First-principles data

formula & space group & case & theory & remark & energy of formation [eV] \\
\hline
RhCoCu2Al6 & P3m1, no. 156 & neutral Co_Al (next to 6 Al, 4 Cu and 1 Rh), 30-atom supercell, referenced to the pure elements & OFR2 & doubtful: it includes the strain energy of another functional's geometry & 1.15 \\
ordered WGe0.5Si1.5 & P2_1/m, no. 11 & neutral V_Si (site 1 of 3), 24-atom supercell, referenced to the pure elements & PBEsol & - & 2.55 \\
YRu2Ga2C & P4/mmm, no. 123 & neutral Y_Ru, 24-atom supercell, referenced to the pure elements & PBEsol & - & 2.10 \\
Fe2CoSn & F-43m, no. 216 & neutral Co_Sn, 32-atom supercell, referenced to the pure elements & PBEsol & - & 0.27 \\
Nb5WC3N3 & P3m1, no. 156 & neutral V_C (site 1 of 3), 48-atom supercell, referenced to the pure elements & PBEsol & - & 1.26 \\
Ca2Ag3Ga4Al & P-4m2, no. 115 & neutral V_Ca, 30-atom supercell, referenced to the pure elements & PBEsol & - & 3.20 \\
ordered Cd0.375Zn0.625Te & Pmm2, no. 25 & neutral Cd_Zn (site 1 of 4), 32-atom supercell, referenced to the pure elements & r2SCAN & - & 0.03 \\
Rb5NaO2Te & P4/mmm & neutral Te-on-Na antisite, 36-atom cell, from the pure elements & HSE06 & doubtful: it includes the strain energy of another functional's geometry & -0.52 \\
Ag7Cu & I4/mmm, no. 139 & neutral O_i, Ag-rich limit, 32-atom supercell & LDA & doubtful: it includes the strain energy of another functional's geometry & -0.46 \\
Nb2RhCo2 & P4/mbm & neutral Co vacancy, 30-atom cell, from the pure elements & PET-OMat-S (machine-learned potential) & - & 0.44 \\
VPd2Zn & P4/mmm, no. 123 & neutral Vac_Zn, 32-atom supercell, referenced to the pure elements & HSE06 & doubtful: it includes the strain energy of another functional's geometry & 1.74 \\
Hf2ZrSn2S10 & Cm, no. 8 & neutral Zr_Sn (site 2 of 2), 30-atom supercell, referenced to the pure elements & rVV10 & doubtful: it relaxed to a cell whose proportions differ from the given one's by over 8% & -3.76 \\
ordered Nb2W0.5Mo2.5 & P4/mmm, no. 123 & neutral Nb_W, 40-atom supercell, referenced to the pure elements & PBEsol & - & -0.21 \\
CdSiAs2 & P-4m2, no. 115 & neutral V_Cd, 32-atom supercell, referenced to the pure elements & PBEsol & - & 0.66 \\
CoAgCu5 & I4mm, no. 107 & neutral V_Cu (site 1 of 5), 35-atom supercell, referenced to the pure elements & r2SCAN & doubtful: the cells may be in different spin or electronic states, so their differences needn't come from the stated change & 1.11 \\
SnGeSi4 & I-4m2, no. 119 & neutral Ge_Sn, 30-atom supercell, referenced to the pure elements & PBEsol & - & -0.37 \\
ordered Cs0.5Rb0.5H & Cmmm, no. 65 & neutral Cs_Rb, in-plane strain: +1.2% biaxial, plane: (110), cell size: 32 atoms, μ_i = μ_i(pure element) & PET-OMat-S+D3(BJ) (machine-learned potential) & doubtful & -0.03 \\
La2Ir4RhGe3 & P-4m2, no. 115 & neutral La_Ir (site 3 of 3), 30-atom supercell, referenced to the pure elements & HSE06 & doubtful: it includes the strain energy of another functional's geometry & 1.64 \\
Sn2Ge3SeTe4 & Cm & neutral Te vacancy (site 3 of 4), 30-atom cell, from the pure elements & LDA & - & 2.16 \\
V2NbMoTe8 & Pmm2, no. 25 & neutral H_i, 24-atom supercell, referenced to the pure elements & HSE06 & doubtful: it includes the strain energy of another functional's geometry & -0.38 \\
β-BiI & - & neutral V_I (site 2 of 2), Bi-rich limit, 24-atom supercell & rev-vdW-DF2 & - & 1.10 \\
LiVF6 & C2/m, no. 12 & neutral Vac_Li, 32-atom supercell, referenced to the pure elements & PBEsol & - & 7.49 \\
Sc8Se3S4 & C2/m & neutral Se interstitial, 30-atom cell, from the pure elements & HSE06 & doubtful: it includes the strain energy of another functional's geometry & -3.63 \\
TiGa & P-1 & neutral H interstitial, 32-atom cell, Ti-rich & BEEF-vdW & doubtful: it includes the strain energy of another functional's geometry & -0.30 \\
Na2ZrF6 & P-31m, no. 162 & neutral Ar_i, 27-atom supercell, referenced to the pure elements & MACE-MPA-0 (machine-learned potential) & - & 1.97 \\
SrLaAgS2Te & Cmcm & neutral S-on-Ag antisite, 36-atom cell, from the pure elements & SevenNet-0 (machine-learned potential) & - & 0.95 \\
ordered In0.6Ga0.4N & Imm2, no. 44 & neutral In_Ga, 30-atom supercell, referenced to the pure elements & r2SCAN & - & 1.13 \\
ordered In0.5Al0.5As0.5Sb0.5 & R3m, no. 160 & neutral V_In (next to 1 As and 3 Sb), 32-atom supercell, referenced to the pure elements & PBEsol & doubtful & 1.51 \\
Pd2AgSe4 & Fd-3m & neutral Ag-on-Pd antisite, 56-atom cell, from the pure elements & SCAN+rVV10 & doubtful: it includes the strain energy of another functional's geometry & 1.08 \\
TlHSnF6 & P1, no. 1 & neutral V_Tl, 36-atom supercell, referenced to the pure elements & r2SCAN & doubtful: it includes the strain energy of another functional's geometry & 4.08 \\
Mg3Y3CuSi2 & P-62m, no. 189 & neutral Cu_Y, 27-atom supercell, referenced to the pure elements & OFR2 & doubtful: it includes the strain energy of another functional's geometry & 2.86 \\
MnCoB2 & Pmc21 & neutral Mn-on-Co antisite, 32-atom cell, from the pure elements & PBEsol & - & -0.30 \\